Within transition-state theory on rev-vdW-DF2//r²SCAN+rVV10 (no better than guessing on published processes), the initial uptake of HfCl4 after the inhibitor diethyl sulfide (100 Pa; a full layer wherever it stays) on clean (0001) surface of ruthenium in comparison with amorphous HfO$_{2}$ bearing 6.7 OH per square nanometer (under 10 Pa of precursor) (remark: this method missed its lab check on sticking probabilities; first steps on ideal surfaces, not a film's selectivity; one patch of a glass that a learned potential made; the limits are for a further step that takes 1 s or no time; this approach missed its lab check on selectivity; uptake on HfO2 may be too high; uptake on Ru(0001) is rough) is found to have a lower bound on the uptake rate on Ru(0001) relative to that on HfO$_{2}$ at 150 °C, as log10 of -10.1, a lower bound on the uptake rate on Ru(0001) relative to that on HfO$_{2}$ at 250 °C, as log10 of -11.4, a lower bound on the uptake rate on Ru(0001) relative to that on HfO$_{2}$ at 350 °C, as log10 of -12.3, an upper limit of log10(R_Ru(0001)/R_HfO$_{2}$) for uptake at 150 °C of 0.0, an upper limit of log10(R_Ru(0001)/R_HfO$_{2}$) for uptake at 250 °C of -0.1 and an upper limit of log10(R_Ru(0001)/R_HfO$_{2}$) for uptake at 350 °C of -0.4.